First-principles data

formula & symmetry & case & functional & remark & result \\
\hline
Ge-Si bond oxidation in an aqueous medium with H$_2$O$_2$ as the oxidizing agent (SiGe represented by a GeH(OH)$_2$-SiH$_3$ cluster) & - & 3 further explicit waters, etchant at 1 mol/L, multistep oxidation & ωB97M-V/C-PCM//B3LYP-D4 & this method missed its lab check; in ωB97M-V/SMD it lies below a neighboring minimum, so is no barrier from that side & Gibbs free energy of the first transition state (Si-O bond formation and 2 H transfers) relative to the separated reactants at 25 °C 76.9 kJ mol⁻¹ \\
amorphous In-Ga-O with In:Ga = 1:5 & - & O atom (neighbours Ga at 1.89 Å (which has 4 O), Ga at 2.02 Å (4 O), Ga at 2.10 Å (6 O), In at 2.26 Å (5 O); 2.62 Å from the defect) at an O vacancy (charge +1; the missing O was bonded to 1 In and 2 Ga; nearest metals Ga at 1.9 Å, In at 2.2 Å, Ga at 2.4 Å, Ga at 3.4 Å and Ga at 3.7 Å) & DFT (r2SCAN) & not checked against measurements; a learned potential made the glass; this form is never the stable one in HSE06 & ¹⁷O isotropic hfcc -109 MHz; oxygen-17 principal hyperfine parameter A of smallest magnitude -93.0 MHz; ¹⁷O hyperfine principal value (intermediate in magnitude) -94.0 MHz; largest-magnitude principal component of the oxygen-17 hyperfine interaction -139 MHz \\
IGZO & P2/m & Zn-site Al neighboring a vacant Zn site, Ga and Zn ordered in rows, charge -1 & DFT (r2SCAN) & such values missed their lab check & initial-state O 1s BE shift vs. pristine bulk (one atom, 1.4 Å from defect center) -0.58 eV; initial-state O 1s BE shift vs. pristine bulk (one atom, 1.5 Å from defect center) -0.61 eV; mean O 1s BE shift vs. defect-free bulk in the initial-state approximation (2 atoms 2.7 Å from the defect centre, lower-valued of 2 groups at this distance) -1.10 eV; O 1s BE(defective) − BE(pristine), initial state only, 2-atom mean for the higher-valued of 2 kinds of site at 2.7 Å from the defect centre -0.39 eV; initial-state O 1s BE shift vs. pristine bulk (one atom, 3.3 Å from defect center) -0.32 eV; initial-state O 1s BE shift vs. pristine bulk (one atom, 3.4 Å from defect center) -1.11 eV \\
hcp Ru (11-24)[1-100] symmetrical tilt grain boundary containing P & - & 1.55 solute atoms per nm² & RPBE & the same calculation in r2SCAN missed its lab check & min. E$_{seg}$, E(most stable segregation site) − E(most stable site in bulk Ru) -2.13 eV \\
inverse perovskite Sc$_3$AlC & - & r2SCAN structure & DFT (PBEsol) & its Fermi surface is small, so slight doping could change this greatly & ρ₀λ product (constant mean free path approximation) 185 ×10⁻¹⁶ Ω m² \\
reactant complex of the gas-phase reaction RuO4 + SiF(OSiH3)3 → RuO3(OSi(OSiH3)3)F & - & singlet; second reactant: a molecular model of a fluoride; surface modeled: silica & PW6B95-D3(BJ)//ωB97X-D3(BJ) & not checked against measurements & ΔH_298 with respect to the isolated reactants -24.8 kJ mol⁻¹ \\
gas-phase dissociative electron attachment e⁻ + Si(vinyl) → Si⁻ + C2H3 & - & - & PBE0-D3(BJ)//ωB97X-D3(BJ) & not checked against measurements & 0 K thermochemical threshold energy 2.02 eV \\
NiSi & Pnma & Pd on Si's site & RPBE + defect scattering theory & not checked against measurements & Δρ$_0$,avg/c in the dilute limit 12.1 μΩ cm per at.% \\
Al-doped, O-deficient tetragonal Hf$_{0.5}$Zr$_{0.5}$O$_2$ (P42/nmc) with Al on 6.25% of cation sites and compensating vacancies on 1.56% of O sites & - & stress-free, one quasi-random Hf15Zr15Al2O63 cell & DFT (r2SCAN) & the same calculation in r2SCAN+rVV10 missed its lab check; the tetragonal cell is distorted, and is tetragonal only on average; the cell is held, and may deform if free; linear only in small fields; functionals disagree widely; the atoms moved further after the cell was relaxed, which leaves some stress & direction-averaged clamped-strain static permittivity 44.7; lowest principal clamped static permittivity ε^S 18.7; middle eigenvalue of the static dielectric tensor at fixed strain 32.5; largest principal static ε$_r$ at constant strain 82.8 \\
a-SiO$_2$ & - & one H2 molecule & transition-state theory on rev-vdW-DF2 on r²SCAN+rVV10 geometries & not checked against measurements; a learned potential made the glass; uncertain by an order of magnitude or more; in some cells one of the path's saddles is unconfirmed, so the barrier may be too low & log10 of the permeation coefficient in mol/(m·s·Pa) (low-pressure limit, 25 °C, median of 5 cells) -20.0; log10 of the permeation coefficient in mol/(m·s·Pa) (low-pressure limit, 200 °C, median of 5 cells) -17.4; log10 of the permeation coefficient in mol/(m·s·Pa) (low-pressure limit, 400 °C, median of 5 cells) -16.1; log10 of the permeation coefficient in mol/(m·s·Pa) (low-pressure limit, 900 °C, median of 5 cells) -14.5 \\
S substituting for Ti at the metastable form of the coincidence interface of C54 TiSi2(001) with N-terminated wurtzite AlN(000-1) & - & one solute atom per 0.79 nm², matched at 4:9 surface cells, rotated by 0.1°, AlN strained by 2.5% and 1.9%, with a the shortest axis and c the longest & RPBE & not checked against measurements; an idealized interface, with no sites tried inside the AlN; the clean interface may be only metastable; the solute relaxes over 1 Å off that site & ΔE$_{seg}$ for the lowest-energy segregation site, bulk TiSi$_2$ substitutional reference (negative = attractive) -3.19 eV \\
a-LaAlO$_3$ & - & reaction La-O + NH3 → La-NH2 + H-O of one molecule with one La-O bond, at one 2.33 Å bond picked as typical, with the attacked La bonded to 7 O, and the leaving O to 1 Al and 2 La at angles of 98° and 131° to the bond, at the transition state & r²SCAN+rVV10 & a learned potential made the glass; other bonds change too & magnitude of the imaginary frequency with all other glass atoms fixed 325 cm⁻¹; distance of the departing oxygen atom from the attacked lanthanum atom 2.65 Å; distance between the attacked La and the N of the molecule 2.66 Å; separation between the incoming molecule's N and the transferred H 1.30 Å; distance d(O–H) between the leaving and transferred atoms 1.16 Å \\